Relaxed structures from a DFT study of the reaction Ta-O + CH3OH → Ta-OCH3 + H-O of one molecule with one Ta-O bond in amorphous Ta2O5

They can include metastable forms, forms that only their symmetry keeps from distorting, and reference structures, such as a clean host or a free molecule. Many lattices were held, and may come from another functional. Learned potentials proposed many of the starting structures, and made any amorphous part.

A cell of the film with the gas or its products, at a minimum along the reaction's path (1 C, 4 H, 76 O and 30 Ta atoms), relaxed in r2SCAN+rVV10:
111
Lattice="11.6248 -0.4066 0.183 -0.3969 11.5827 -0.0749 0.1841 -0.0758 10.8159" pbc="T T T"
O 0.327 11.363 0.143
O 0.48 7.74 0.336
O 3.964 11.413 0.28
O 11.108 4.9 0.492
Ta 4.925 7.593 0.516
O 7.284 4.039 0.612
O 4.328 4.035 0.834
O 1.359 3.453 0.943
O 9.627 9.341 0.862
O 5.776 6.022 1.078
O 3.072 7.351 1.099
Ta 10.694 -0.377 1.268
Ta 10.27 7.697 1.286
O 3.329 1.89 1.431
O 9.387 3.549 1.482
O 2.296 9.985 1.595
O 10.997 1.452 1.832
Ta 11.319 3.303 1.858
Ta 1.64 8.261 2.018
O 9.091 6.404 2.11
O 5.209 8.575 2.104
Ta 3.574 0.045 2.172
O 6.006 2.441 2.275
Ta 7.66 3.237 2.41
O 7.278 10.832 2.43
O -0.253 8.71 2.486
Ta 4.266 3.29 2.734
O 1.229 6.485 2.78
O 9.892 10.833 3.023
O 4.584 10.938 3.099
O 2.569 3.965 3.221
O 8.505 1.836 3.374
O -0.04 4.186 3.412
O 7.594 8.303 3.436
Ta 6.077 9.673 3.365
O 2.19 0.202 3.494
O 7.708 4.677 3.527
Ta 8.783 0.061 3.92
O 4.113 1.735 3.863
O 5.044 4.547 3.899
Ta 8.107 6.576 3.915
O 1.89 8.769 3.95
Ta 1.567 5.311 4.157
O 3.157 6.155 4.809
O 7.033 10.808 4.918
O 6.61 6.421 5.123
O 9.496 6.582 5.095
O 5.519 8.939 5.086
Ta 2.831 1.058 5.161
O 9.879 0.489 5.391
O 1.067 1.735 5.403
Ta 4.903 5.696 5.502
O 0.306 5.778 5.546
H 1.487 3.102 5.562
Ta 1.29 9.423 5.566
O 2.087 3.893 5.744
O -0.255 10.694 5.923
O 2.451 10.956 5.854
O 8.632 9.207 6.275
O 11.407 7.899 6.415
O 4.01 1.828 6.509
Ta 6.699 9.477 6.538
O 5.036 4.271 6.647
Ta 11.184 0.745 6.731
O 7.117 2.355 6.731
Ta 10.505 6.022 6.757
O 2.392 8.559 6.778
O 9.174 4.684 6.955
O 4.496 6.901 7.021
C 2.008 4.114 7.162
O 10.297 2.302 7.274
H 2.519 5.05 7.382
Ta 10.174 9.213 7.41
H 0.965 4.16 7.467
O 7.123 11.002 7.536
Ta 5.41 2.573 7.624
O 4.933 9.706 7.606
H 2.51 3.287 7.66
O 6.911 7.97 7.82
O 10.142 -0.396 7.936
O 0.968 0.889 7.908
Ta 8.551 3.063 7.852
O 9.559 7.335 7.878
Ta 3.718 8.181 8.09
O -0.063 6.054 8.268
O 0.066 9.906 8.546
O 5.366 0.934 8.64
O 6.821 3.691 8.76
O 2.825 10.423 8.841
O 8.431 1.537 9.02
O 2.341 7.296 9.106
O 8.927 9.351 9.118
Ta 1.205 11.295 9.147
Ta 8.557 -0.305 9.241
O 4.495 3.432 9.266
Ta 8.01 7.613 9.299
O 9.522 3.86 9.441
Ta 4.785 10.834 9.441
O 4.963 6.21 9.639
O 2.548 1.473 9.761
O 2.104 4.651 9.803
O 7.655 5.737 9.807
Ta 1.008 6.145 9.777
O 4.511 8.788 9.871
O 6.58 10.758 10.082
Ta 5.859 4.717 10.263
O 9.747 6.786 10.407
Ta 3.03 3.008 10.617
O 6.938 8.144 10.692
O 9.647 0.083 10.836
Ta 9.195 4.9 10.866

A cell of the film with the gas or its products, at a minimum along the reaction's path (1 C, 4 H, 76 O and 30 Ta atoms), relaxed in r2SCAN+rVV10:
111
Lattice="11.6248 -0.4066 0.183 -0.3969 11.5827 -0.0749 0.1841 -0.0758 10.8159" pbc="T T T"
O 0.308 11.393 0.088
O 4.021 11.412 0.276
O 0.5 7.702 0.386
O 11.136 4.868 0.489
Ta 4.926 7.597 0.529
O 7.293 4.039 0.63
O 4.384 4.043 0.808
O 1.357 3.362 0.904
O 9.634 9.333 0.869
O 5.79 6.042 1.085
O 3.062 7.356 1.142
Ta 10.294 11.196 1.183
Ta 10.283 7.69 1.3
O 3.441 1.911 1.475
O 9.405 3.527 1.468
O 2.247 10.017 1.586
Ta 11.332 3.272 1.838
O 10.995 1.428 1.859
Ta 3.598 0.015 2.131
O 9.117 6.401 2.129
Ta 1.643 8.272 2.065
O 5.159 8.61 2.113
O 6.028 2.464 2.358
Ta 7.694 3.243 2.427
O 7.261 10.796 2.442
O -0.247 8.73 2.5
Ta 4.332 3.396 2.773
O 1.224 6.559 2.946
O 9.89 10.834 3.029
O 2.594 4.078 3.118
O 4.584 11.002 3.133
O 8.53 1.818 3.361
O -0.024 4.199 3.378
Ta 6.057 9.656 3.39
O 2.316 0.447 3.481
O 7.567 8.271 3.451
O 7.771 4.669 3.564
O 5.077 4.79 3.8
Ta 8.772 0.039 3.916
Ta 8.156 6.569 3.954
O 1.917 8.882 3.963
O 4.122 2.098 4.123
Ta 1.564 5.265 4.186
O 3.127 6.106 4.924
O 7.002 10.776 4.917
O 9.594 6.577 5.082
O 5.516 8.877 5.104
Ta 2.716 1.295 5.197
O 6.725 6.405 5.232
O 0.879 1.751 5.299
O 9.763 0.422 5.458
Ta 4.946 5.788 5.514
O 0.338 5.589 5.64
Ta 1.31 9.499 5.594
O 2.429 3.616 5.766
O 2.31 11.12 5.819
H 3.405 3.789 5.882
O 11.312 10.273 6.096
O -0.16 8.285 6.258
O 8.642 9.183 6.289
O 4.923 4.242 6.516
Ta 6.719 9.468 6.543
Ta 11.159 0.741 6.692
O 3.998 1.76 6.668
O 7.106 2.387 6.721
Ta 10.555 6.012 6.773
O 2.465 8.653 6.774
O 9.183 4.717 6.969
H 0.836 3.813 7.085
C 1.919 3.825 7.128
O 4.534 6.923 7.059
O 10.248 2.295 7.249
Ta 10.19 9.194 7.432
H 2.284 4.796 7.457
O 7.152 11 7.527
O 4.97 9.72 7.625
Ta 5.404 2.555 7.653
H 2.298 3.027 7.762
Ta 8.549 3.081 7.831
O 0.98 0.91 7.864
O 9.586 7.316 7.9
O 6.928 7.978 7.853
O 9.772 11.169 7.906
Ta 3.724 8.204 8.119
O -0.023 6.007 8.283
O 0.125 9.906 8.51
O 5.476 0.967 8.71
O 6.813 3.752 8.73
O 2.866 10.457 8.842
O 8.402 1.56 9.027
O 2.331 7.321 9.098
O 8.959 9.341 9.142
Ta 1.233 11.325 9.108
Ta 8.586 -0.275 9.225
O 4.494 3.458 9.241
Ta 8.028 7.629 9.324
O 9.525 3.856 9.437
Ta 4.844 10.838 9.431
O 4.96 6.229 9.654
O 2.617 1.462 9.764
O 7.679 5.748 9.836
Ta 1.037 6.129 9.797
O 2.161 4.665 9.851
O 4.51 8.796 9.89
O 6.625 10.716 10.072
Ta 5.877 4.736 10.255
O 9.784 6.775 10.423
Ta 3.085 2.988 10.654
O 6.94 8.141 10.718
O 9.629 0.097 10.859
Ta 9.212 4.89 10.865

A cell of the film with the gas or its products, at a minimum along the reaction's path (1 C, 4 H, 76 O and 30 Ta atoms), relaxed in r2SCAN+rVV10:
111
Lattice="11.6248 -0.4066 0.183 -0.3969 11.5827 -0.0749 0.1841 -0.0758 10.8159" pbc="T T T"
O 0.307 11.425 -0.018
O 3.949 11.366 0.298
O 0.516 7.703 0.411
O 11.149 4.91 0.498
Ta 4.925 7.606 0.528
O 7.322 4.058 0.654
O 4.402 4.079 0.84
O 9.726 9.349 0.909
O 1.448 3.543 0.971
O 5.813 6.065 1.089
Ta 10.735 -0.359 1.23
O 3.073 7.358 1.164
Ta 10.299 7.671 1.314
O 3.471 1.911 1.411
O 9.448 3.58 1.514
O 11.102 1.482 1.736
O 2.136 9.984 1.681
Ta 11.384 3.312 1.856
Ta 3.508 -0.014 2.145
O 9.077 6.409 2.118
Ta 1.627 8.174 2.138
O 5.172 8.605 2.114
O 6.078 2.443 2.348
Ta 7.726 3.26 2.439
O 7.21 10.811 2.461
Ta 4.366 3.343 2.754
O 11.348 8.161 2.781
O 1.281 6.407 2.95
O 9.916 10.934 3.016
O 4.489 10.951 3.149
O 2.625 3.934 3.183
O 8.59 1.823 3.344
O 2.274 0.659 3.413
Ta 6 9.67 3.422
O 0.022 3.981 3.473
O 7.547 8.3 3.481
O 7.775 4.671 3.592
O 5.084 4.732 3.813
Ta 8.746 0.041 3.893
Ta 8.13 6.59 3.956
O 1.894 8.828 4.02
O 4.234 2 4.112
Ta 1.628 5.142 4.279
H 0.337 2.394 4.382
O 6.965 10.789 4.927
O 0.647 1.724 5.038
O 3.128 6.058 4.969
O 9.562 6.593 5.094
O 5.483 8.891 5.131
Ta 2.737 1.501 5.175
O 6.69 6.408 5.217
O 9.647 0.418 5.501
Ta 4.953 5.696 5.534
O 0.302 5.575 5.618
Ta 1.3 9.563 5.608
O 2.252 3.503 5.664
O 2.193 11.254 5.684
O 11.237 10.271 6.058
O -0.153 8.294 6.275
O 8.628 9.214 6.303
Ta 6.706 9.493 6.547
O 5.083 4.238 6.611
Ta 11.068 0.708 6.704
O 4.027 1.759 6.651
O 7.131 2.35 6.764
Ta 10.552 6.016 6.761
O 2.496 8.767 6.786
C 2.004 3.836 7.046
O 9.183 4.715 6.992
O 4.521 6.903 7.044
H 2.405 4.833 7.244
O 10.253 2.295 7.26
H 0.931 3.829 7.253
Ta 10.183 9.185 7.431
O 1.07 0.972 7.638
O 4.97 9.737 7.646
O 7.152 11.008 7.567
Ta 5.42 2.554 7.663
H 2.497 3.115 7.691
O 6.92 7.987 7.848
Ta 8.55 3.09 7.87
O 9.573 7.325 7.897
O 10.186 -0.39 8.038
Ta 3.743 8.193 8.093
O -0.029 6.029 8.274
O 0.157 9.973 8.425
O 5.454 0.971 8.757
O 6.844 3.723 8.783
O 2.861 10.574 8.822
Ta 1.239 11.423 9.003
O 8.442 1.551 9.058
O 2.32 7.357 9.071
O 8.964 9.347 9.161
Ta 8.557 -0.285 9.268
O 4.521 3.465 9.274
Ta 8.021 7.631 9.317
O 9.549 3.858 9.465
Ta 4.825 10.842 9.462
O 2.499 1.569 9.73
O 4.971 6.229 9.658
O 2.169 4.689 9.793
O 7.69 5.755 9.837
Ta 1.047 6.148 9.775
O 4.485 8.795 9.88
O 6.604 10.742 10.13
Ta 5.897 4.747 10.277
O 9.788 6.793 10.425
Ta 3.096 3.033 10.65
O 6.934 8.159 10.704
O 9.601 0.091 10.913
Ta 9.233 4.91 10.883

A cell of the film after the reaction (1 C, 4 H, 76 O and 30 Ta atoms), relaxed in r2SCAN+rVV10:
111
Lattice="11.6248 -0.4066 0.183 -0.3969 11.5827 -0.0749 0.1841 -0.0758 10.8159" pbc="T T T"
O 0.337 11.38 0.017
O 3.892 11.396 0.331
O 0.527 7.747 0.403
O 11.109 4.981 0.464
Ta 4.904 7.623 0.519
O 7.287 4.067 0.603
O 4.347 4.133 0.887
O 9.794 9.389 1.027
O 1.568 3.851 1.147
O 5.811 6.077 1.052
O 3.064 7.335 1.094
Ta 10.782 -0.288 1.243
O 3.366 1.94 1.337
Ta 10.312 7.674 1.321
O 9.424 3.587 1.457
O 11.23 1.568 1.615
Ta 11.399 3.42 1.79
O 2.219 9.913 1.758
O 9.05 6.4 2.078
Ta 3.488 0.027 2.211
Ta 1.662 8.122 2.185
O 5.207 8.503 2.154
O 6.021 2.468 2.304
Ta 7.7 3.266 2.378
O 7.246 10.782 2.462
Ta 4.289 3.251 2.687
O 11.371 7.959 2.839
O 1.54 6.324 3.018
O 9.975 11.089 3.046
O 4.475 10.814 3.139
O 2.02 0.557 3.25
O 8.537 1.836 3.314
Ta 5.999 9.66 3.423
O 7.716 4.666 3.522
O 7.599 8.315 3.485
O 2.525 3.415 3.593
O 11.508 3.806 3.564
O 4.193 1.595 3.781
O 4.932 4.591 3.846
Ta 8.726 0.072 3.896
Ta 8.118 6.593 3.912
H 0.384 1.031 4.073
O 1.874 8.823 4.068
Ta 1.535 4.978 4.352
O 0.559 1.588 4.862
O 6.927 10.831 4.92
Ta 2.672 1.621 4.998
O 3.041 5.854 5.103
O 6.625 6.377 5.095
O 9.532 6.604 5.08
O 5.513 8.886 5.139
O 9.603 0.445 5.515
Ta 4.904 5.685 5.531
O 0.273 5.596 5.64
Ta 1.296 9.653 5.603
O 2.15 11.381 5.568
O 1.912 3.4 5.858
O 11.215 10.313 6.035
O -0.164 8.346 6.27
O 8.607 9.266 6.294
O 4.052 1.935 6.406
Ta 6.698 9.55 6.55
Ta 11.056 0.79 6.677
O 5.103 4.332 6.706
Ta 10.52 6.085 6.748
O 7.105 2.375 6.754
O 2.494 8.904 6.812
O 9.141 4.783 6.999
O 4.508 6.977 6.972
O 10.24 2.38 7.218
C 1.923 3.788 7.232
H 2.466 4.73 7.334
Ta 10.171 9.244 7.416
O 1.02 1.019 7.624
Ta 5.392 2.569 7.62
H 0.896 3.913 7.583
O 7.144 11.069 7.572
O 4.957 9.8 7.654
H 2.405 3.015 7.819
O 6.9 8.032 7.837
Ta 8.531 3.145 7.856
O 9.546 7.385 7.883
O 10.17 -0.333 7.998
Ta 3.755 8.245 8.058
O -0.064 6.124 8.272
O 0.124 10.029 8.425
O 5.333 0.991 8.689
O 6.802 3.736 8.769
O 2.826 10.713 8.82
O 2.321 7.404 9.022
Ta 1.582 -0.092 9.089
O 8.464 1.608 9.052
O 8.945 9.405 9.161
Ta 8.556 -0.23 9.263
O 4.481 3.459 9.315
Ta 8.003 7.682 9.309
O 9.528 3.92 9.439
Ta 4.778 10.879 9.5
O 4.947 6.256 9.626
O 2.25 1.707 9.778
O 2.101 4.738 9.77
O 7.657 5.797 9.811
Ta 1.033 6.244 9.751
O 4.456 8.852 9.873
O 6.573 10.87 10.131
Ta 5.86 4.77 10.26
O 9.752 6.855 10.425
Ta 3.01 3.129 10.639
O 6.901 8.218 10.68
O 9.642 0.102 10.902
Ta 9.191 4.958 10.864

A cell of the film with the gas or its products, at a minimum along the reaction's path (1 C, 4 H, 76 O and 30 Ta atoms), relaxed in r2SCAN+rVV10:
111
Lattice="11.6248 -0.4066 0.183 -0.3969 11.5827 -0.0749 0.1841 -0.0758 10.8159" pbc="T T T"
O 0.24 11.475 0.051
O 3.88 11.382 0.222
O 0.416 7.722 0.373
O 11.038 4.929 0.465
Ta 4.808 7.652 0.498
O 7.194 4.099 0.621
O 4.285 4.107 0.791
O 1.282 3.449 0.874
O 9.646 9.366 0.904
O 5.687 6.1 1.047
O 2.957 7.369 1.06
Ta 10.64 -0.326 1.259
Ta 10.2 7.682 1.288
O 3.381 1.919 1.364
O 9.314 3.548 1.426
O 2.098 9.976 1.622
O 10.937 1.488 1.829
Ta 11.248 3.338 1.8
Ta 3.452 -0.019 2.057
O 8.969 6.406 2.076
Ta 1.538 8.176 2.107
O 5.032 8.631 2.092
O 5.958 2.45 2.295
Ta 7.611 3.256 2.393
O 7.135 10.805 2.444
Ta 4.24 3.341 2.704
O 11.266 8.134 2.757
O 1.323 6.476 2.971
O 9.805 10.898 3.033
O 2.477 3.919 3.104
O 4.415 10.985 3.093
O 2.141 0.615 3.314
O 8.46 1.833 3.325
O 7.432 8.282 3.436
Ta 5.918 9.672 3.393
O 11.479 3.861 3.523
O 7.683 4.663 3.55
O 4.979 4.755 3.717
Ta 8.655 0.059 3.893
Ta 8.028 6.58 3.924
O 1.798 8.897 3.99
O 4.09 2.044 4.081
Ta 1.519 5.106 4.256
O 3.043 6.053 4.935
O 6.85 10.813 4.898
Ta 2.501 1.465 5.01
O 0.591 1.697 5.071
O 9.464 6.613 5.061
O 5.406 8.899 5.102
O 6.577 6.379 5.17
O 9.527 0.413 5.511
Ta 4.837 5.644 5.46
O 2.181 3.525 5.598
O 0.227 5.6 5.611
Ta 1.247 9.554 5.611
O 2.123 11.268 5.67
O 11.181 10.285 6.066
O 8.543 9.223 6.274
O 11.399 7.909 6.443
O 4.909 4.099 6.469
Ta 6.637 9.513 6.513
Ta 11.043 0.721 6.6
O 3.881 1.632 6.668
O 7.106 2.414 6.74
Ta 10.473 6.063 6.728
O 2.47 8.74 6.755
C 1.917 3.808 6.987
O 9.097 4.769 6.97
O 4.472 6.814 7.003
H 3.814 0.759 7.093
O 10.197 2.326 7.206
H 0.841 3.814 7.178
H 2.331 4.79 7.232
Ta 10.098 9.222 7.434
O 7.044 11.024 7.542
H 2.387 3.056 7.614
O 4.864 9.726 7.598
O 0.888 0.966 7.745
Ta 5.443 2.655 7.678
Ta 8.574 3.107 7.826
O 6.816 8.005 7.825
O 9.485 7.357 7.876
O 10.076 -0.39 7.989
Ta 3.715 8.119 8.058
O 11.505 5.653 8.435
O 0.054 9.955 8.464
O 5.35 0.991 8.63
O 2.778 10.687 8.732
O 6.749 3.744 8.755
O 8.358 1.591 9.044
O 2.241 7.364 9.015
Ta 1.117 11.426 9.046
Ta 8.505 -0.243 9.229
O 4.435 3.519 9.227
O 8.87 9.366 9.153
Ta 7.922 7.664 9.294
O 9.465 3.9 9.434
Ta 4.754 10.848 9.377
O 4.865 6.289 9.6
O 2.46 1.577 9.68
Ta 0.957 6.18 9.747
O 2.073 4.713 9.779
O 7.581 5.781 9.801
O 4.385 8.833 9.832
O 6.518 10.789 10.07
Ta 5.78 4.799 10.251
O 9.678 6.816 10.4
Ta 2.988 3.053 10.605
O 6.828 8.191 10.677
O 9.538 0.099 10.882
Ta 9.111 4.941 10.857

A cell of the film after the reaction (1 C, 4 H, 76 O and 30 Ta atoms), relaxed in r2SCAN+rVV10:
111
Lattice="11.6248 -0.4066 0.183 -0.3969 11.5827 -0.0749 0.1841 -0.0758 10.8159" pbc="T T T"
O 0.309 11.439 0.051
O 3.921 11.38 0.218
O 0.476 7.732 0.368
O 11.089 4.946 0.458
Ta 4.858 7.656 0.5
O 7.248 4.099 0.614
O 4.345 4.11 0.797
O 1.383 3.552 0.921
O 9.709 9.37 0.918
O 5.744 6.106 1.042
O 3.01 7.362 1.056
Ta 10.713 -0.32 1.254
Ta 10.259 7.682 1.283
O 3.43 1.921 1.361
O 9.374 3.555 1.419
O 2.164 9.962 1.641
O 11.045 1.504 1.775
Ta 11.314 3.36 1.795
Ta 3.506 -0.021 2.058
O 9.022 6.406 2.067
Ta 1.593 8.164 2.115
O 5.086 8.628 2.096
O 6.019 2.441 2.294
Ta 7.669 3.256 2.382
O 7.203 10.796 2.441
Ta 4.294 3.32 2.704
O 11.322 8.109 2.764
O 1.394 6.456 2.97
O 9.879 10.93 3.028
O 2.534 3.878 3.15
O 4.479 10.986 3.085
O 2.193 0.611 3.31
O 8.532 1.834 3.307
O 7.49 8.283 3.434
Ta 5.976 9.674 3.392
O 11.527 3.863 3.526
O 7.739 4.66 3.542
O 5.033 4.744 3.707
Ta 8.713 0.063 3.886
Ta 8.085 6.579 3.916
O 1.847 8.883 4.004
O 4.161 2.016 4.08
Ta 1.573 5.093 4.266
O 3.098 6.039 4.941
O 6.903 10.82 4.893
Ta 2.559 1.464 5.008
O 0.644 1.693 5.062
O 9.521 6.613 5.054
O 5.464 8.902 5.101
O 6.633 6.374 5.157
Ta 4.896 5.632 5.45
O 9.576 0.412 5.509
O 2.234 3.515 5.616
O 0.282 5.594 5.617
Ta 1.307 9.549 5.623
O 2.176 11.269 5.667
O 11.236 10.283 6.064
O -0.17 8.315 6.261
O 8.597 9.229 6.27
O 4.968 4.088 6.459
Ta 6.695 9.52 6.511
Ta 11.097 0.721 6.59
O 3.934 1.629 6.675
O 7.161 2.407 6.744
Ta 10.524 6.065 6.723
O 2.539 8.739 6.763
C 1.978 3.804 7.004
O 9.147 4.771 6.967
O 4.541 6.801 6.995
H 3.862 0.759 7.107
O 10.248 2.326 7.198
H 0.902 3.815 7.2
H 2.398 4.785 7.242
Ta 10.153 9.225 7.433
O 7.097 11.029 7.544
H 2.447 3.052 7.631
O 4.92 9.722 7.603
O 0.939 0.974 7.737
Ta 5.498 2.653 7.679
Ta 8.63 3.108 7.825
O 6.868 8.009 7.821
O 9.534 7.361 7.869
O 10.131 -0.388 7.986
Ta 3.79 8.103 8.057
O 11.553 5.666 8.433
O 0.116 9.957 8.452
O 5.409 0.997 8.639
O 2.839 10.738 8.712
O 6.801 3.75 8.752
O 8.415 1.597 9.049
O 2.301 7.365 9.007
Ta 1.169 11.438 9.04
Ta 8.563 -0.238 9.23
O 4.486 3.521 9.23
O 8.926 9.368 9.154
Ta 7.974 7.669 9.291
O 9.52 3.907 9.429
Ta 4.809 10.849 9.376
O 4.916 6.295 9.595
O 2.452 1.605 9.709
Ta 1.012 6.191 9.738
O 2.117 4.715 9.752
O 7.632 5.786 9.799
O 4.429 8.838 9.834
O 6.573 10.801 10.074
Ta 5.832 4.804 10.249
O 9.727 6.826 10.395
Ta 3.037 3.076 10.605
O 6.875 8.198 10.67
O 9.608 0.097 10.876
Ta 9.165 4.948 10.853

A cell of the film with the gas or its products, at a minimum along the reaction's path (1 C, 4 H, 76 O and 30 Ta atoms), relaxed in r2SCAN+rVV10:
111
Lattice="11.4141 -0.3485 -0.2164 -0.3485 11.3218 0.1298 -0.2164 0.1297 11.1286" pbc="T T T"
O 10.338 6.396 0.014
O 8.649 4.144 0.33
Ta 0.331 0.058 0.418
Ta 5.014 10.068 0.357
Ta 8.57 0.448 0.586
O 6.204 5.482 0.682
O 11.265 3.338 0.9
O 6.853 10.605 1.03
O 8.651 8.208 1.208
O 7.759 1.941 1.333
Ta 10.346 4.923 1.321
Ta 6.913 3.762 1.39
O 10.331 0.705 1.469
O 5.186 3.06 1.627
O 4.633 -0.027 1.684
O 4.796 8.67 1.665
O 1.476 1.721 1.807
Ta 3.315 2.596 1.823
O 2.747 4.34 1.964
O 0.745 10.53 2.062
O 0.584 5.941 2.173
Ta -0.059 2.538 2.72
O 10.831 8.214 2.659
O 9.314 5.979 2.761
Ta 2.411 6.052 2.826
O 2.149 7.966 2.769
O 9.937 3.582 2.881
O 4.285 6.386 2.91
O 7.409 4.252 3.048
Ta 9.039 7.939 3.188
O 7.038 7.902 3.253
Ta 5.213 8.081 3.359
O 3.693 1.851 3.497
Ta 1.107 9.367 3.509
Ta 4.583 0.093 3.601
O 8.798 9.936 3.656
O 2.612 10.432 3.904
O 10.669 1.085 4.018
O 1.004 3.366 4.032
O 5.334 9.885 3.988
O 6.275 1.153 4.157
Ta 9.037 4.658 4.378
H 5.778 5.13 4.475
O 2.128 5.715 4.638
O 7.566 6.108 4.698
O 10.863 4.927 4.845
O 8.426 2.987 5.008
O 9.635 7.669 5.004
O -0.037 10.225 4.952
Ta 9.65 10.89 4.97
O 4.117 7.897 5.092
C 6.278 5.744 5.214
H 7.895 6.837 5.273
H 5.757 6.67 5.434
O 1.285 8.141 5.49
Ta 7.038 1.888 5.633
O 4.242 0.101 5.694
Ta 0.916 4.292 5.764
O 8.639 0.556 5.941
O 5.663 3.108 6.114
O 2.555 3.188 6.146
Ta 2.89 6.99 6.13
H 6.435 5.218 6.151
O 4.079 5.417 6.296
O 8.907 5.151 6.373
Ta -0.3 8.816 6.527
O 9.847 9.864 6.631
Ta 4.083 3.661 7.011
O 6.528 0.652 7.144
O -0.067 3.387 7.052
O 1.563 5.632 7.118
O 7.457 7.602 7.07
O 10.541 7.078 7.533
Ta 4.397 11.22 7.515
Ta 8.776 6.43 7.671
O 5.214 9.473 7.676
O 7.926 2.576 7.798
O 3.097 7.413 7.948
O 0.803 9.415 7.937
Ta 8.533 0.646 7.988
O 4.281 1.807 8.023
O 10.322 0.977 8.093
O 7.715 10.214 8.549
O 2.775 10.784 8.524
O 1.791 2.086 8.61
O 3.897 4.54 8.732
Ta 6.582 8.618 8.66
O 7.953 5.243 8.893
Ta 0.081 2.9 8.964
Ta 2.169 6.02 9.126
O 5.79 6.808 9.083
O 9.949 3.52 9.394
O 8.484 7.884 9.399
Ta 8.08 3.483 9.528
O 1.06 4.546 9.475
Ta 3.155 1.227 9.591
Ta 1.63 9.44 9.684
O 1.26 7.505 9.816
O 8.194 1.328 9.947
O 4.886 0.296 10.064
O 6.183 3.682 10.132
Ta 5.165 5.437 10.138
O 5.961 9.116 10.338
O 0 1.768 10.532
O 3.415 6.028 10.621
O 3.233 9.29 10.647
O 1.502 11.307 10.6
O -0.082 9.549 10.769
Ta 9.542 8.291 10.888
O 3.178 2.371 11.041
O 9.362 10.457 11.041

A cell of the film with the gas or its products, at a minimum along the reaction's path (1 C, 4 H, 76 O and 30 Ta atoms), relaxed in r2SCAN+rVV10:
111
Lattice="11.4141 -0.3485 -0.2164 -0.3485 11.3218 0.1298 -0.2164 0.1297 11.1286" pbc="T T T"
O 9.645 10.389 -0.065
O 10.383 6.481 0.036
O 8.746 4.309 0.15
Ta 0.409 0.054 0.518
Ta 8.667 0.564 0.477
Ta 5.088 10.023 0.532
O 6.224 5.549 0.651
O 6.955 10.748 0.948
O 0.003 3.74 1.1
Ta 7.007 3.789 1.163
Ta 10.404 4.938 1.225
O 7.903 2.056 1.295
O 5.281 3.063 1.405
O 8.741 8.298 1.38
O 10.388 0.787 1.471
O 4.728 -0.109 1.817
O 5.326 8.666 1.823
O 1.594 1.726 1.898
Ta 3.42 2.649 1.861
O 2.784 4.356 2.114
O 0.633 6.028 2.076
O 0.622 10.554 2.249
O 4.132 6.638 2.606
Ta 0.046 2.545 2.712
O 9.986 3.547 2.739
O 9.405 6.001 2.745
O 7.469 4.338 2.837
H 4.962 4.701 2.885
Ta 2.347 6.144 2.873
O 2.098 8.061 2.921
O 10.913 8.168 3.023
Ta 9.072 7.955 3.277
O 3.886 1.877 3.479
Ta 5.332 7.891 3.549
Ta 4.696 0.037 3.745
O 7.201 7.697 3.705
Ta 1.145 9.447 3.723
O 8.859 9.912 3.786
O 10.734 1.093 4.005
C 5.074 4.65 3.953
O 2.628 10.567 4.027
O 0.953 3.476 4.096
Ta 9.009 4.531 4.129
O 5.355 9.776 4.082
H 5.722 3.826 4.208
O 6.303 1.131 4.343
H 4.105 4.501 4.43
O 5.653 5.88 4.378
O 2.095 5.809 4.717
O 8.44 2.918 4.909
H 6.5 5.738 4.867
Ta 9.69 10.951 5.05
O 10.636 4.851 5.098
O 4.087 7.884 5.125
O 9.599 7.625 5.229
O 0.002 10.321 5.156
O 7.956 5.532 5.415
O 1.318 8.249 5.658
O 4.314 0.097 5.82
Ta 7.091 1.941 5.78
Ta 0.898 4.343 5.845
O 8.684 0.598 6.009
O 2.605 3.315 6.192
Ta 2.915 7.012 6.249
O 5.785 3.223 6.321
O 4.13 5.503 6.497
Ta -0.255 8.916 6.718
O 9.825 9.924 6.74
Ta 8.704 6.65 6.779
O 0.031 3.341 7.119
Ta 4.131 3.701 7.126
O 7.42 7.892 7.059
O 1.536 5.695 7.192
O 6.59 0.707 7.29
O 10.421 7.101 7.515
Ta 4.474 11.222 7.647
O 8.109 2.629 7.666
O 5.272 9.508 7.784
Ta 8.634 0.657 8.053
O 4.322 1.835 8.119
O 3.061 7.495 8.069
O 10.431 0.958 8.174
O 8.281 5.335 8.179
O 0.764 9.472 8.158
O 1.853 1.981 8.639
O 7.748 10.289 8.695
O 2.845 10.722 8.661
O 3.892 4.528 8.849
Ta 6.665 8.653 8.79
Ta 0.209 2.844 9.041
O 5.903 6.796 9.033
Ta 8.252 3.787 9.207
Ta 2.151 6.064 9.218
O 10.068 3.56 9.377
O 1.153 4.513 9.55
O 8.438 8.03 9.585
Ta 3.247 1.206 9.699
O 8.254 1.479 9.874
Ta 1.717 9.436 9.858
O 6.382 3.887 9.959
O 1.242 7.518 9.956
Ta 5.183 5.518 10.116
O 4.925 0.286 10.169
O 5.944 9.081 10.426
O 0.093 1.776 10.625
O 3.447 6.135 10.64
O 1.592 11.296 10.759
O 3.263 9.257 10.916
O -0.018 9.571 10.908
Ta 9.568 8.369 10.967
O 3.144 2.417 11.078
